Computed values

Pd₃Co₂In₂ intermetallic [No. 12] was studied in PET-OMat-S (machine-learned potential), where its compression modulus equals 130 GPa. Within r²SCAN, the molybdenum iridium oxide Mo₂IrO₆ [No. 164] (remark: not the ground state) is found to have a DOS near EF (about ±0.2 eV) of 0.157 states/eV per atom, a spin polarisation near the Fermi level of -10.86 % and a largest on-site spin moment of 1.411 μB. the titanium vanadium platinum sulfide TiVPtS₆ [No. 8] ((010) biaxial strain, ε = -1%) was studied in rev-vdW-DF2, where its magnetic moment equals 0.11 Bohr magnetons per atom. Au₂NiSn intermetallic [No. 160] was studied in BEEF-vdW, where its E_f equals 0.03 eV atom⁻¹. Within HSE06, AgSnBi intermetallic [No. 131] (remark: doubtful: it includes the strain energy of another functional's geometry) is found to have an energy relative to the F4̄3m ordering of -14.20 meV per atom. Pb₃P₂Se₆ [No. 147] (+1% uniaxial strain parallel to [11̄00]) was studied in MS1, where its theoretical direct gap Eg,dir equals 1.546 eV. hexagonal molybdenum disilicide was studied in PBEsol, where its median optical excitation energy equals 2.954 eV. Fr8Pd4SbP3 [Imm2] was studied in r²SCAN, where its mean atomic volume equals 38.5 A^3/atom. FeSn2 [Fddd] was studied in r²SCAN+rVV10 (remark: doubtful: the average over energy may be far from the value at the Fermi level itself, and can even change the other way), where its DOS near EF (about ±0.4 eV) equals 0.472 states/eV per atom. Within PBEsol, the strontium ruthenium oxide SrRu₂O₆ [No. 162] ((112̄0) biaxial strain, ε = +1.5%) is found to have a mean atomic volume of 13.7 A^3/atom. C₂H₆Cd [No. 14] was studied in r²SCAN (remark: doubtful), where its hole conductivity effective mass (directional harmonic mean) equals 1.694 m_e. the potassium gold zirconium telluride K₂Au₂ZrTe₄ [No. 21] was studied in r²SCANh, where its energy at which optical absorption first reaches 10 per micrometre equals 2.102 eV, its optical reflectance for 589 nm light equals 33.76 %, its refractive index n (λ = 589 nm) equals 3.709, its k at 589 nm equals 0.472, its refractive index n (λ = 193 nm) equals 2.053 and its k at 193 nm equals 1.464.